{"formula": "Sm3IrGe2", "sg": "Pnma", "xc": "r²SCAN", "volumetric mass density [g cm⁻³]": 8.96, "decomposition energy (negative if stable) [meV atom⁻¹]": 2, "D(EF) [per eV per atom]": 0.47}
{"formula": "juangodoyite Na2Cu(CO3)2", "sg": "P2_1/c", "observed": "density 2.984 g/cm³ (juangodoyite, powder, calculated from X-ray cell)", "xc": "r²SCAN+rVV10", "volumetric mass density [g cm⁻³]": 3.08, "decomposition energy (negative if stable) [meV atom⁻¹]": -22, "atomisation energy per atom [eV atom⁻¹]": 5.15}
{"formula": "tetragonal Hg2Cd2ZnSe5", "sg": "I-4m2", "xc": "r²SCAN+rVV10", "volumetric mass density [g cm⁻³]": 6.60, "decomposition energy (negative if stable) [meV atom⁻¹]": 23, "atomisation energy per atom [eV atom⁻¹]": 2.47}
{"formula": "orthorhombic Nb3GaC", "sg": "Cmcm", "xc": "r²SCAN", "volumetric mass density [g cm⁻³]": 8.05, "decomposition energy (negative if stable) [meV atom⁻¹]": -26, "atomisation energy per atom [eV atom⁻¹]": 6.53, "D(EF) [per eV per atom]": 0.46}
{"formula": "PbTiO4", "sg": "I41md", "xc": "r²SCAN+U", "volumetric mass density [g cm⁻³]": 7.26, "decomposition energy (negative if stable) [meV atom⁻¹]": 70}
{"formula": "Cu6InO8", "sg": "Fm-3m", "xc": "r²SCAN", "volumetric mass density [g cm⁻³]": 5.42, "decomposition energy (negative if stable) [meV atom⁻¹]": 15, "atomisation energy per atom [eV atom⁻¹]": 4.15, "D(EF) [per eV per atom]": 0.15}
{"formula": "orthorhombic Sr2CuNiN2", "sg": "Pmmm", "xc": "r²SCAN", "volumetric mass density [g cm⁻³]": 5.32, "decomposition energy (negative if stable) [meV atom⁻¹]": 27, "atomisation energy per atom [eV atom⁻¹]": 4.20, "D(EF) [per eV per atom]": 0.26}
{"formula": "orthorhombic Ca2ZnGe3", "sg": "Fddd", "xc": "r²SCAN", "volumetric mass density [g cm⁻³]": 4.56, "decomposition energy (negative if stable) [meV atom⁻¹]": 53, "atomisation energy per atom [eV atom⁻¹]": 3.42, "D(EF) [per eV per atom]": 0.28}
{"formula": "monoclinic CaLaCoNbO6", "sg": "Pc", "xc": "r²SCAN", "volumetric mass density [g cm⁻³]": 5.75, "decomposition energy (negative if stable) [meV atom⁻¹]": 12, "atomisation energy per atom [eV atom⁻¹]": 6.36}
{"formula": "hexagonal ThCo2H6", "sg": "P6/mmm", "xc": "r²SCAN", "volumetric mass density [g cm⁻³]": 8.26, "decomposition energy (negative if stable) [meV atom⁻¹]": 25, "atomisation energy per atom [eV atom⁻¹]": 3.60, "D(EF) [per eV per atom]": 0.13}
{"formula": "tetragonal Mn5Ga2Si", "sg": "I4/mmm", "xc": "r²SCAN", "volumetric mass density [g cm⁻³]": 7.15, "decomposition energy (negative if stable) [meV atom⁻¹]": 47, "atomisation energy per atom [eV atom⁻¹]": 3.52, "D(EF) [per eV per atom]": 0.45}
{"formula": "hexagonal PrFeCo4", "sg": "P-6m2", "xc": "r²SCAN", "volumetric mass density [g cm⁻³]": 8.15, "decomposition energy (negative if stable) [meV atom⁻¹]": 75, "D(EF) [per eV per atom]": 0.67}
{"formula": "cubic Cs2LiTlF6", "sg": "Fm-3m", "xc": "r²SCAN", "volumetric mass density [g cm⁻³]": 5.83, "decomposition energy (negative if stable) [meV atom⁻¹]": 19, "atomisation energy per atom [eV atom⁻¹]": 3.71}
{"formula": "orthorhombic Fe2CoAl2B2", "sg": "Cmmm", "xc": "r²SCAN", "volumetric mass density [g cm⁻³]": 5.94, "decomposition energy (negative if stable) [meV atom⁻¹]": 6, "atomisation energy per atom [eV atom⁻¹]": 5.18, "D(EF) [per eV per atom]": 0.27}
{"formula": "cubic ZnSO4", "sg": "F-43m", "observed": "ZnSO4 (Pnma): density 3.8 g/cm³, cohesive energy 2389 kJ/mol, or 4.1267 eV per atom (standard enthalpy of atomisation at 298 K)", "xc": "r²SCAN", "volumetric mass density [g cm⁻³]": 2.27, "decomposition energy (negative if stable) [meV atom⁻¹]": 97, "atomisation energy per atom [eV atom⁻¹]": 4.10}
{"formula": "VMnB3", "sg": "Cmcm", "xc": "r²SCAN", "volumetric mass density [g cm⁻³]": 5.72, "decomposition energy (negative if stable) [meV atom⁻¹]": -2, "atomisation energy per atom [eV atom⁻¹]": 5.95, "D(EF) [per eV per atom]": 0.33}
{"formula": "tetragonal perovskite PbVO3", "xc": "r²SCAN+U", "volumetric mass density [g cm⁻³]": 7.42, "decomposition energy (negative if stable) [meV atom⁻¹]": 15}
{"formula": "monoclinic MgCd2Te3", "sg": "Cc", "xc": "r²SCAN", "volumetric mass density [g cm⁻³]": 5.03, "decomposition energy (negative if stable) [meV atom⁻¹]": 2, "atomisation energy per atom [eV atom⁻¹]": 2.51}
{"formula": "tetragonal Fe3Ni13", "sg": "P4/mmm", "xc": "r²SCAN", "volumetric mass density [g cm⁻³]": 8.97, "decomposition energy (negative if stable) [meV atom⁻¹]": 6, "atomisation energy per atom [eV atom⁻¹]": 4.75, "D(EF) [per eV per atom]": 0.75}
{"formula": "cubic CaPd7", "sg": "Fm-3m", "xc": "MS2", "volumetric mass density [g cm⁻³]": 10.52, "D(EF) [per eV per atom]": 1.21}
{"formula": "Ti3H2", "sg": "Immm", "xc": "r²SCAN", "volumetric mass density [g cm⁻³]": 4.23, "decomposition energy (negative if stable) [meV atom⁻¹]": 56, "atomisation energy per atom [eV atom⁻¹]": 4.02, "D(EF) [per eV per atom]": 0.77}
{"formula": "tetragonal V5Sb4", "sg": "I4/m", "xc": "r²SCAN", "volumetric mass density [g cm⁻³]": 6.68, "decomposition energy (negative if stable) [meV atom⁻¹]": 65, "atomisation energy per atom [eV atom⁻¹]": 3.94, "D(EF) [per eV per atom]": 0.31}
{"formula": "Hf3Se4", "sg": "P63/m", "xc": "r²SCAN", "volumetric mass density [g cm⁻³]": 8.30, "decomposition energy (negative if stable) [meV atom⁻¹]": 43, "atomisation energy per atom [eV atom⁻¹]": 5.55, "D(EF) [per eV per atom]": 0.20}
{"formula": "Sr2O(CN2)", "sg": "C2/c", "xc": "r²SCAN", "volumetric mass density [g cm⁻³]": 3.93, "decomposition energy (negative if stable) [meV atom⁻¹]": 59, "atomisation energy per atom [eV atom⁻¹]": 5.52}
{"formula": "orthorhombic Ca3GaAs3", "sg": "Pnma", "observed": "density 4.02 g/cm³ (orthorhombic, calculated from X-ray cell)", "xc": "r²SCAN+rVV10", "volumetric mass density [g cm⁻³]": 4.06, "decomposition energy (negative if stable) [meV atom⁻¹]": -21, "atomisation energy per atom [eV atom⁻¹]": 3.90}
{"formula": "rhombohedral Sc2GeS", "sg": "R-3m", "xc": "r²SCAN", "volumetric mass density [g cm⁻³]": 4.15, "decomposition energy (negative if stable) [meV atom⁻¹]": 24, "atomisation energy per atom [eV atom⁻¹]": 5.24, "D(EF) [per eV per atom]": 0.20}
{"formula": "hexagonal GdZnIn", "sg": "P6_3/mmc", "xc": "r²SCAN", "volumetric mass density [g cm⁻³]": 8.15, "decomposition energy (negative if stable) [meV atom⁻¹]": 30, "atomisation energy per atom [eV atom⁻¹]": 3.16, "D(EF) [per eV per atom]": 0.43}
{"formula": "Li2O", "sg": "Fm-3m", "observed": "density 2013 kg/m³ (298 K), cohesive energy 4.01 eV per atom (heats of formation)", "xc": "r²SCAN", "volumetric mass density [g cm⁻³]": 2.08, "decomposition energy (negative if stable) [meV atom⁻¹]": -734, "atomisation energy per atom [eV atom⁻¹]": 3.98}
{"formula": "orthorhombic CoGaSn", "sg": "Pnma", "xc": "r²SCAN", "volumetric mass density [g cm⁻³]": 8.21, "decomposition energy (negative if stable) [meV atom⁻¹]": 107, "atomisation energy per atom [eV atom⁻¹]": 3.63, "D(EF) [per eV per atom]": 0.54}
{"formula": "orthorhombic La5AsS4", "sg": "Immm", "xc": "r²SCAN", "volumetric mass density [g cm⁻³]": 5.65, "decomposition energy (negative if stable) [meV atom⁻¹]": 4, "atomisation energy per atom [eV atom⁻¹]": 5.76, "D(EF) [per eV per atom]": 0.50}
{"formula": "hexagonal TmMgGa", "sg": "P-62m", "xc": "r²SCAN", "volumetric mass density [g cm⁻³]": 6.74, "decomposition energy (negative if stable) [meV atom⁻¹]": -38, "D(EF) [per eV per atom]": 0.11}
{"formula": "perovskite SmCrO3", "observed": "density 7.352 g/cm³ (perovskite, from unit-cell volume)", "xc": "r²SCAN+U", "volumetric mass density [g cm⁻³]": 7.34, "decomposition energy (negative if stable) [meV atom⁻¹]": -99}